DFT results

Si₀.₅Ge₀.₅(100)-(2×1) with the dangling bond of every dimer atom saturated by one H, C atom (in C6H18AlN3; bonded to 3 H and N; C-N 1.46 Å; one of 4 alike) of reacted Al(NMe2)3 (inserted into a surface Ge-Si bond), at a coverage of 0.82/nm²
functional: HSE06 ΔSCF on r2SCAN+rVV10 geometries
remark: its lab check passed, but had no case like this; one random arrangement of the alloy; other products may be lower
BE(C 1s) relative to E_vac of the surface prior to adsorption (single-line experimental calibration): 289.72 eV

adsorbate-free Al(111), C atom (bonded to H, 2 C and Zr; one of 5 alike) of intact adsorbed ZrCp(NMe2)3, at a coverage of 0.91/nm²
functional: r2SCAN ΔSCF on r2SCAN+rVV10 geometries
remark: its lab check passed, but had no case like this; partly dissociated, with a bond stretched by over 18%
E_B(C 1s) (E_F = 0, calibrated to one experimental line): 285.09 eV

(1̄11)-oriented monoclinic ZrO₂ after surface hydroxylation (4.5 × 10¹⁴ OH/cm² in bridging sites), C atom (in C5H5Zr; bonded to H, 2 C and Zr; one of 5 alike) of the adsorbed product of the step O-H* + (O)2Zr(C5H5)(NMe2)* → (O)3Zr(C5H5)* + HNMe2 (earlier: ZrCp(NMe2)3 binds at O-H and loses NMe2 as HNMe2, then the grafted group loses NMe2 as HNMe2 to another O-H), at a coverage of 0.75/nm²
functional: PBEsol ΔSCF on r2SCAN+rVV10 geometries
remark: its lab check passed, but had no case like this; the product may have lower forms
BE(C 1s) relative to E_vac of the surface prior to adsorption (single-line experimental calibration): 289.58 eV

fluorinated monoclinic HfO₂(1̄11) surface (18.3 F/nm²), C atom (bonded to 3 H and C; one of 6 alike) of intact adsorbed SiH2(NHtBu)2, at a coverage of 0.76/nm²
functional: HSE06 ΔSCF on r2SCAN+rVV10 geometries
remark: its lab check passed, but had no case like this; the surface is metastable, as it has a lower form; a bond of the surface opens
BE(C 1s) relative to E_vac of the surface prior to adsorption (single-line experimental calibration): 290.00 eV

α-cristobalite SiO₂ (101) with silanol number α_OH = 4.9 nm⁻² (single silanols), C atom (in C8H19HfN2O2; bonded to 2 O and C) of the adsorbed product of the step O-Hf(NEtMe)3* + AcOH → O-Hf(NEtMe)2(OAc)* + HNEtMe (earlier: Hf(NEtMe)4 binds at O-H and loses NEtMe as HNEtMe), at a coverage of 0.61/nm²
functional: r2SCAN ΔSCF on r2SCAN+rVV10 geometries
remark: its lab check passed, but had no case like this; the product may have lower forms; less sure, as electrons probably drifted into a level that the hole pulls down
BE(C 1s) relative to E_vac of the surface prior to adsorption (single-line experimental calibration): 294.00 eV

pristine In₀.₅Ga₀.₅As(110), C atom (bonded to 3 H and O) of intact adsorbed MeOH, at a coverage of 0.69/nm²
functional: r2SCAN ΔSCF on r2SCAN+rVV10 geometries
remark: its lab check passed, but had no case like this; the alloy is an ordered stand-in; less sure, as electrons probably drifted into a level that the hole pulls down
BE(C 1s) relative to E_vac of the surface prior to adsorption (single-line experimental calibration): 291.66 eV

(0001) face of ruthenium with 25% of its hcp hollows filled by oxygen in a 2×2 superstructure, C atom (bonded to H and 2 C, and to Ru of the surface; one of 2 alike) of intact adsorbed Pt(MeCp)Me3, at a coverage of 0.99/nm²
functional: RPBE ΔSCF on r2SCAN+rVV10 geometries
remark: its lab check passed, but had no case like this; partly dissociated, with a bond stretched by over 18%
E_B(C 1s) (E_F = 0, calibrated to one experimental line): 283.43 eV

β-Si₃N₄ (0001) with surface densities of 6.0 nm⁻² for NH₂ and 6.0 nm⁻² for NH, C atom (in C8H21N3Ta; bonded to N and 3 C) of the adsorbed product of the step N-Ta(NtBu)(NEt2)2* + NH3 → N-Ta(NtBu)(NH2)(NEt2)* + HNEt2 (earlier: Ta(NtBu)(NEt2)3 binds at N-H and loses NEt2 as HNEt2), at a coverage of 0.67/nm²
functional: HSE06 ΔSCF on r2SCAN+rVV10 geometries
remark: its lab check passed, but had no case like this; the product may have lower forms
BE(C 1s) relative to E_vac of the surface prior to adsorption (single-line experimental calibration): 290.23 eV

bare Co(0001), C atom (in CH3Al; bonded to 3 H and Al) of reacted AlHMe2 (split into CH3Al (on Co), H (on Co) and CH3 (on Co)), coverage 1.19 per nm²
functional: PBEsol ΔSCF on r2SCAN+rVV10 geometries
remark: its lab check passed, but had no case like this; other products may be lower; the hole is probably overscreened in this small cell
E_B(C 1s) (E_F = 0, calibrated to one experimental line): 283.73 eV

clean α-Al₂O₃(0001), C atom (bonded to O and Co, and to O of the surface) of intact adsorbed dicobalt hexacarbonyl tert-butylacetylene, at a coverage of 0.73/nm²
functional: r2SCAN ΔSCF on r2SCAN+rVV10 geometries
remark: its lab check passed, but had no case like this; a bond of the surface opens; less sure, as electrons probably drifted into a level that the hole pulls down
BE(C 1s) relative to E_vac of the surface prior to adsorption (single-line experimental calibration): 293.27 eV

hydroxylated anatase TiO2(001), with 4.7 terminal OH per nm², C atom (bonded to 2 H, C and P) of intact adsorbed BuPO3H2, coverage 0.78 per nm²
functional: HSE06 ΔSCF on r2SCAN+rVV10 geometries
remark: its lab check passed, but had no case like this; the real surface's full reconstruction is left out
BE(C 1s) relative to E_vac of the surface prior to adsorption (single-line experimental calibration): 290.79 eV

bare hexagonal La2O3(0001), C atom (bonded to 3 H and N; one of 2 alike) of intact adsorbed SiMe3(NMe2), coverage 0.83 per nm²
functional: r2SCAN ΔSCF on r2SCAN+rVV10 geometries
remark: its lab check passed, but had no case like this; a little less sure, as it converged slowly
BE(C 1s) relative to E_vac of the surface prior to adsorption (single-line experimental calibration): 290.47 eV

pristine InP(110), C atom (in C2H6In; bonded to 3 H and In; C-In 2.17 Å) of the adsorbed product of the step InMe3 → InMe2* + Me*, at a coverage of 0.68/nm²
functional: HSE06 ΔSCF on r2SCAN+rVV10 geometries
remark: its lab check passed, but had no case like this; the product may have lower forms
BE(C 1s) relative to E_vac of the surface prior to adsorption (single-line experimental calibration): 288.80 eV

wurtzite ZnO(101̄0) bearing 11.9 F per nm² after fluorination, C atom (in C5HF6O2; bonded to H and 2 C) of reacted hexafluoroacetylacetone (enol) (split into C5HF6O2 (on Zn) and H (on O)), at a coverage of 0.75/nm²
functional: PBEsol ΔSCF on r2SCAN+rVV10 geometries
remark: its lab check passed, but had no case like this; the surface is metastable, as it has a lower form; other products may be lower
BE(C 1s) relative to E_vac of the surface prior to adsorption (single-line experimental calibration): 290.97 eV

adsorbate-free Mo(110), C atom (bonded to H and 2 C, and to 2 Mo of the surface) of intact adsorbed 2,2,6,6-tetramethyl-3,5-heptanedione (enol), at a coverage of 0.65/nm²
functional: PBEsol ΔSCF on r2SCAN+rVV10 geometries
remark: its lab check passed, but had no case like this
E_B(C 1s) (E_F = 0, calibrated to one experimental line): 284.42 eV

bare Pt(111), C atom (in C5O5W; bonded to O and W; C-O 1.13 Å, C-W 2.04 Å) of the adsorbed product of the step W(CO)6 → W(CO)5* + CO*, coverage 0.94 per nm²
functional: r2SCAN ΔSCF on r2SCAN+rVV10 geometries
remark: its lab check passed, but had no case like this; the program warned about the relaxation's electronic state; the product may have lower forms; a charge-transfer final state, so the main line may lie higher
E_B(C 1s) (E_F = 0, calibrated to one experimental line): 285.96 eV

bare Ti(0001), C atom (in CHO2; bonded to H and 2 O, and to 2 Ti of the surface) of reacted HCOOH (split into CHO2 (on Ti) and H (on Ti)), coverage 0.84 per nm²
functional: RPBE ΔSCF on r2SCAN+rVV10 geometries
remark: its lab check passed, but had no case like this; other products may be lower
E_B(C 1s) (E_F = 0, calibrated to one experimental line): 286.83 eV

GaN(0001) with H₂O adsorbed on a quarter of the first-layer Ga atoms and OH on all the others, C atom (in C2H5Zn; bonded to 3 H and C) of the adsorbed product of the step O-H* + ZnEt2 → O-ZnEt* + C2H6, at a coverage of 0.95/nm²
functional: HSE06 ΔSCF on r2SCAN+rVV10 geometries
remark: its lab check passed, but had no case like this; the slab has an unscreened polarization field; the surface is metastable, as it has a lower form; the slab's own field lowers the top's lines by roughly 0.2 eV against the substrate's; the product may have lower forms
BE(C 1s) relative to E_vac of the surface prior to adsorption (single-line experimental calibration): 289.09 eV

adsorbate-free Ag(111), C atom (in C2H5Zn; bonded to 3 H and C) of the adsorbed product of the step ZnEt2 → ZnEt* + Et*, at a coverage of 0.87/nm²
functional: r2SCAN ΔSCF on r2SCAN+rVV10 geometries
remark: its lab check passed, but had no case like this; the product may have lower forms; a charge-transfer final state, so the main line may lie higher
E_B(C 1s) (E_F = 0, calibrated to one experimental line): 284.47 eV

bare TiN(100), C atom (in C4H10O3P; bonded to 2 H, C and P) of reacted BuPO3H2 (split into C4H10O3P (on Ti) and H (on Ti)), coverage 0.56 per nm²
functional: RPBE ΔSCF on r2SCAN+rVV10 geometries
remark: its lab check passed, but had no case like this; other products may be lower; the hole is probably overscreened in this small cell; a charge-transfer final state, so the main line may lie higher
E_B(C 1s) (E_F = 0, calibrated to one experimental line): 285.89 eV

clean (112̄0) surface of the 4H polytype of SiC, surface C atom (bonded to C and 2 Si; 0.5 Å above the adsorbate-free surface's top heavy atom) beside adsorbed atomic O, at a coverage of 0.93/nm²
functional: PBEsol ΔSCF on r2SCAN+rVV10 geometries
remark: a bond of the surface opens
BE(C 1s) relative to E_vac of the surface prior to adsorption (single-line experimental calibration): 288.37 eV
binding energy offset of the carbon 1s photoemission peak from the substrate's own peak: 0.27 eV

NH₂/H-terminated AlN(101̄0) (one NH₂ on each top-layer Al, one H on each top-layer N), C atom (in C5H5Mg; bonded to H and 2 C; one of 2 alike) of the adsorbed product of the step N-H* + MgCp2 → N-Mg(C5H5)* + CpH, at a coverage of 1.08/nm²
functional: HSE06 ΔSCF on r2SCAN+rVV10 geometries
remark: its lab check passed, but had no case like this; the product may have lower forms
BE(C 1s) relative to E_vac of the surface prior to adsorption (single-line experimental calibration): 288.40 eV

pristine (001) facet of C54-type TiSi₂, C atom (bonded to 3 H and B) of intact adsorbed BMe3, at a coverage of 0.64/nm²
functional: RPBE ΔSCF on r2SCAN+rVV10 geometries
remark: its lab check passed, but had no case like this; the thin slab distorts; the surface is metastable, as it has a lower form; a bond of the surface opens
E_B(C 1s) (E_F = 0, calibrated to one experimental line): 284.06 eV

adsorbate-free Ta(110), C atom (bonded to H, N and C, and to Ta of the surface; C-N 1.45 Å, C-C 1.50 Å, C-surface Ta 2.35 Å) of intact adsorbed pyridine, at a coverage of 0.81/nm²
functional: RPBE ΔSCF on r2SCAN+rVV10 geometries
remark: its lab check passed, but had no case like this
E_B(C 1s) (E_F = 0, calibrated to one experimental line): 284.69 eV